{"compound": "tetragonal (P42/nmc) Hf0.5Zr0.5O2 with Ga on 6.25% of the cation sites and compensating vacancies on 1.56% of the O sites", "system": "clamped to the polar phase's (111) plane at -3% biaxial strain, in its own lowest orientation, one quasi-random Hf15Zr15Ga2O63 cell", "method": "PBEsol", "remark": "not checked against measurements; the tetragonal cell is distorted, and is tetragonal only on average", "computed band gap (counting any defect levels) [eV]": 3.97}
{"compound": "monoclinic (P21/c) ZrO2 with Zn on 3.12% of the cation sites and compensating vacancies on 1.56% of the O sites", "system": "stress-free, one quasi-random Zr31ZnO63 cell", "method": "HSE06 on r2SCAN+rVV10 geometries", "remark": "not checked against measurements", "computed band gap (counting any defect levels) [eV]": 5.24}
{"compound": "wurtzite-structure Al0.75Sc0.25N containing 8.33 at.% zinc and 8.33 at.% silicon relative to total cations", "system": "stress-free, one quasi-random Al28Sc12Si4Zn4N48 cell, lowest unconstrained path found for polarization reversal in 48 formula units", "method": "HSE06 on r2SCAN+rVV10 geometries", "computed band gap (at the transition state) [eV]": 3.40}
{"compound": "antipolar o-ZrO2 (Pbca) with 3.12% of cation sites occupied by Y and 3.12% by Ta", "system": "stress-free, one quasi-random Zr30YTaO64 cell", "method": "PBEsol", "remark": "not checked against measurements", "computed band gap (counting any defect levels) [eV]": 3.63}
{"compound": "wurtzite-structure GaN containing 16.7 at.% calcium and 16.7 at.% silicon relative to total cations", "system": "stress-free, one quasi-random Ga32Ca8Si8N48 cell", "method": "PBEsol", "remark": "the same calculation in HSE06 missed its lab check", "computed band gap (counting any defect levels) [eV]": 1.37}
{"compound": "sphalerite-structure AlN:Er (50 at.% of cations)", "system": "stress-free, one quasi-random Al24Er24N48 cell", "method": "r2SCAN+rVV10", "remark": "the same calculation in HSE06 missed its lab check; 4f levels left out", "computed band gap (counting any defect levels) [eV]": 2.74}
{"compound": "polar orthorhombic (Pca21) Hf0.5Zr0.5O2 with Be on 3.12% of the cation sites and compensating vacancies on 1.56% of the O sites", "system": "(111) film at 0% biaxial strain, one quasi-random Zr16Hf15BeO63 cell", "method": "LDA", "remark": "not checked against measurements", "computed band gap (counting any defect levels) [eV]": 3.80}
{"compound": "O-doped rock-salt (Fm3̄m) Al0.75Sc0.25N with 6.25% O on the anion sublattice and 2.08% charge-compensating vacancies on the cation sublattice", "system": "stress-free, one quasi-random Al35Sc12N45O3 cell", "method": "LDA", "remark": "the same calculation in HSE06 missed its lab check", "computed band gap (counting any defect levels) [eV]": 1.74}
{"compound": "polar orthorhombic (Pca21) HfO2 with Zr on 75% of the cation sites, with the dopants filling adjacent cation planes in turn, normal to the polar phase's a axis", "system": "stress-free, Zr24Hf8O64 cell", "method": "r2SCAN+rVV10", "computed band gap (counting any defect levels) [eV]": 4.48}
{"compound": "superlattice of alternating rutile TiO2 and GeO2 layers in the (100) orientation", "system": "5 and 1 cation planes in turn, stress-free, space group P2/m", "method": "DD-PBE0 on r2SCAN+rVV10 geometries", "remark": "not checked against measurements", "computed band gap [eV]": 2.99}
{"compound": "antipolar orthorhombic (Pbca) ZrO2 with Mg on 3.12% of the cation sites and compensating vacancies on 1.56% of the O sites", "system": "stress-free, one quasi-random Zr31MgO63 cell", "method": "HSE06 on r2SCAN+rVV10 geometries", "remark": "not checked against measurements", "computed band gap (counting any defect levels) [eV]": 5.21}
{"compound": "polar orthorhombic (Pca21) HfO2", "system": "(111) film at +2% biaxial strain, uniform polarization reversal with oxygen crossing the cation planes, through Pbcm", "method": "HSE06 on r2SCAN+rVV10 geometries", "computed band gap (at the transition state) [eV]": 5.77}
{"compound": "(Be, O)-codoped rock-salt AlN with 2.08% of the cations replaced by Be and 2.08% of the anions by O", "system": "stress-free, one quasi-random Al47BeN47O cell", "method": "HSE06 on r2SCAN+rVV10 geometries", "remark": "this method missed its lab check", "computed band gap (counting any defect levels) [eV]": 6.08}
{"compound": "parallel bilayer of H-WTe2 on H-MoTe2 in AbA CaC stacking", "system": "sites lettered from the bottom, anions in capitals, strained to a common lattice", "method": "rev-vdW-DF2", "remark": "not checked against measurements", "computed band gap [eV]": 1.04}
{"compound": "monoclinic (P21/c) ZrO2 with Be on 9.38% of the cation sites and compensating vacancies on 4.69% of the O sites", "system": "stress-free, one quasi-random Zr29Be3O61 cell", "method": "HSE06", "remark": "not checked against measurements", "computed band gap (counting any defect levels) [eV]": 5.12}
{"compound": "monoclinic (P21/c) HfO2 with N on 9.38% of the anion sites and compensating vacancies on 4.69% of the O sites", "system": "stress-free, Hf32O55N6 cell", "method": "HSE06 on r2SCAN+rVV10 geometries", "remark": "not checked against measurements", "computed band gap (counting any defect levels) [eV]": 4.68}
{"compound": "Ge-doped tetragonal ZrO2 (P42/nmc) with 6.25% of the cation sites substituted", "system": "clamped to the polar phase's (001) plane at 0% biaxial strain, in its own lowest orientation, one quasi-random Zr30Ge2O64 cell", "method": "LDA", "remark": "not checked against measurements", "computed band gap (counting any defect levels) [eV]": 4.22}
{"compound": "antipolar orthorhombic Pbca Hf0.5Zr0.5O2 with a silicon cation fraction of 9.38%", "system": "stress-free, one quasi-random Zr15Hf14Si3O64 cell", "method": "PBEsol", "remark": "not checked against measurements", "computed band gap (counting any defect levels) [eV]": 3.53}
{"compound": "WSSe on MoSe2 (bilayer, AbA BcB, Se-W-S bottom to top)", "system": "sites lettered from the bottom, anions in capitals, strained to a common lattice", "method": "HSE06 on r2SCAN+rVV10 geometries", "remark": "not checked against measurements", "computed band gap [eV]": 1.68}
{"compound": "polar orthorhombic (Pca21) Hf0.5Zr0.5O2 with Sc on 6.25% of the cation sites and compensating vacancies on 1.56% of the O sites", "system": "(111) film at 0% biaxial strain, one quasi-random Hf15Zr15Sc2O63 cell, lowest unconstrained path found for polarization reversal in 32 formula units", "method": "HSE06 on r2SCAN+rVV10 geometries", "computed band gap (at the transition state) [eV]": 5.47}
{"compound": "polar Pca2₁ phase of HfO2 with 6.25 cat.% Ti", "system": "(001) film at -3% biaxial strain, one quasi-random Hf30Ti2O64 cell, uniform polarization reversal with the polar and spacer layers swapping roles", "method": "HSE06 on r2SCAN+rVV10 geometries", "computed band gap (at the transition state) [eV]": 4.76}
{"compound": "HfO2:Si (polar orthorhombic, Pca2_1) with Si on 3.12% of cation sites and 3.12% of O sites vacant, the vacancies uncompensated", "system": "stress-free, one quasi-random Hf31SiO62 cell, uniform polarization reversal with the polar and spacer layers swapping roles", "method": "HSE06 on r2SCAN+rVV10 geometries", "computed band gap (at the transition state) [eV]": 2.18}
{"compound": "P21/c HfO2 with 6.25% of the cations replaced by Sc, charge-balanced by O vacancies at 1.56% site concentration", "system": "clamped to the polar phase's (001) plane at -2% biaxial strain, in its own lowest orientation, one quasi-random Hf30Sc2O63 cell", "method": "PBEsol", "remark": "not checked against measurements", "computed band gap (counting any defect levels) [eV]": 3.68}
{"compound": "orthorhombic Pca2_1 Hf0.5Zr0.5O2 with Gd and Ge on 6.25% and 3.12% of the cation sites and compensating V_O on 1.56% of the O sites", "system": "stress-free, one quasi-random Zr15Hf14Gd2GeO63 cell, uniform polarization reversal with oxygen crossing the cation planes, through Pbcm", "method": "HSE06 on r2SCAN+rVV10 geometries", "remark": "4f levels left out", "computed band gap (at the transition state) [eV]": 5.02}
{"compound": "AbC AcB-stacked antiparallel bilayer HfS2", "system": "under a vertical pressure of 8 GPa, sites lettered from the bottom, anions in capitals", "method": "rev-vdW-DF2", "remark": "not checked against measurements", "computed band gap [eV]": 1.08}
{"compound": "Ga0.75Sc0.25N (wurtzite), Y content 8.33% of cation sites", "system": "stress-free, one quasi-random Ga32Sc12Y4N48 cell", "method": "r2SCAN+rVV10", "remark": "the same calculation in HSE06 missed its lab check", "computed band gap (counting any defect levels) [eV]": 2.69}
{"compound": "tetragonal (P42/nmc) phase of Hf0.5Zr0.5O2 doped with Yb on 12.5% of cation sites, with 3.12% of the O sites vacant for charge compensation", "system": "stress-free, one quasi-random Hf14Zr14Yb4O62 cell", "method": "r2SCAN", "remark": "not checked against measurements; 4f levels left out", "computed band gap (counting any defect levels) [eV]": 4.47}
{"compound": "polar orthorhombic (Pca21) ZrO2 with Mo on 6.25% of the cation sites and compensating vacancies on 3.12% of the cation sites", "system": "stress-free, one quasi-random Zr29Mo2O64 cell, uniform polarization reversal with the polar and spacer layers swapping roles", "method": "HSE06 on r2SCAN+rVV10 geometries", "remark": "the band's highest image may be no saddle; another path to the same state is lower", "computed band gap (at the transition state) [eV]": 3.44}
{"compound": "rutile modification of TiO2", "system": "(100) film clamped to the lattice of MoO2, space group C2", "method": "HSE06 on r2SCAN+rVV10 geometries", "remark": "not checked against measurements", "computed band gap [eV]": 3.65}
{"compound": "monoclinic (P21/c) Hf0.5Zr0.5O2 with Ca on 9.38% of the cation sites and compensating vacancies on 4.69% of the O sites", "system": "stress-free, one quasi-random Zr15Hf14Ca3O61 cell", "method": "r2SCAN", "remark": "not checked against measurements", "computed band gap (counting any defect levels) [eV]": 4.15}
{"compound": "polar o-phase HfO2 with Ce replacing 12.5% of the cations plane by plane, in adjacent cation planes normal to its a axis", "system": "stress-free, Hf28Ce4O64 cell, lowest unconstrained path found for polarization reversal in 32 formula units", "method": "HSE06 on r2SCAN+rVV10 geometries", "computed band gap (at the transition state) [eV]": 3.69}
{"compound": "orthorhombic Pca2_1 HfO2 with Y and Ti on 12.5% and 6.25% of the cation sites and compensating V_O on 3.12% of the O sites", "system": "stress-free, one quasi-random Hf26Y4Ti2O62 cell", "method": "r2SCAN", "remark": "not checked against measurements; the polar phase is strongly distorted", "computed band gap (counting any defect levels) [eV]": 3.37}